1. Mg2Al2Se5 in P-3m1, No. 164: vdW-DF3-opt2 calculated band gap 1.12 eV
2. scheelite-type BaMoO4 in I41/a: r2SCAN+U calculated band gap 4.53 eV; vs measured: optical gap = 4.47 eV (scheelite, powder, ball-milled 30 min at 850 rpm, crystallite size 27 nm, UV-Vis absorption)
3. AgTaWO6 in R3, No. 146: hybrid DFT (HSE06) calculated band gap 2.98 eV
4. Ca3UN4 in I4/mmm, No. 139: hybrid DFT (HSE06) calculated band gap 2.59 eV
5. CaTa2Ru3 in P-3m1, No. 164: DFT (r2SCAN) calculated band gap 0.00 eV
6. KGa3 in I-4m2: hybrid DFT (HSE06) calculated band gap 0.55 eV
7. Pb3(BO3)2 in P-1, No. 2: hybrid DFT (HSE06) calculated band gap 3.21 eV
8. Cu2CdGeTe3Se in Cm, No. 8: hybrid DFT (HSE06) calculated band gap 0.64 eV